Simulation summary

## aqueous-phase [Ta(C6H10NO4)(OH)2(H2O)], pentagonal bipyramidal, singlet, ligand bound by 2 alcohol O, 1 amine N and 1 carboxyl O; ligand, in any protonation state: bicinate
ωB97M-V/SMD//B3LYP-D4 with 12 explicit outer waters results
total intrinsic atomic orbital charge on the outer waters: -0.14 e

## [Ag(C3H4N2)2]⁺ cation in water, linear, singlet, ligand bound by 2 ring N, protonated at ring N ×2; ligand, in any protonation state: pyrazole
ωB97M-V/SMD//B3LYP-D4 with 12 explicit outer waters results
total intrinsic atomic orbital charge on the outer waters: 0.15 e